First-principles data

Formula & Theory & Remark & Result \\
\hline
rhombohedral Bi$_4$Se$_3$(0001)/cubic La$_2$Hf$_2$O$_7$(110) interface & r2SCAN+rVV10 & - & minimum distance across the interface d$_{min}$ 3.01 Å; interfacial dipole shift 0.24 eV \\
rhombohedral Ti$_2$O$_3$(11-20) on an orthorhombic BeSiN$_2$(100) substrate & r2SCAN+rVV10 with HSE06 band edges & this method failed a lab check: a barrier's change between two metals on one substrate & n-type Schottky barrier height 3.13 eV; p-type Schottky barrier height 3.37 eV \\
hexagonal VB$_2$(10-11) on a C54 RuAl$_2$(001) substrate & r2SCAN+rVV10 with HSE06 band edges & this method failed a lab check: a barrier's change between two metals on one substrate & n-type Schottky barrier height 0.52 eV; p-type Schottky barrier height 0.07 eV \\
orthorhombic CaSnO$_3$(100)/C-type Gd$_2$O$_3$(110) interface & r2SCAN+rVV10 & - & W$_{sep}$ 1.46 J/m²; minimum distance across the interface d$_{min}$ 2.19 Å; interfacial dipole shift 0.91 eV \\